Simulation summary

Formula  Symmetry  System  Theory  Remark  Result
Sr2CeZrN4  P2/c  2 + 2 superlattice  DFT (r2SCAN)  doubtful  average electron effective mass 0.53 m_e
La2Ir3NiAs2P2  P2  2 + 2 superlattice  DFT (r2SCAN)  -  formation energy per atom -1.02 eV/atom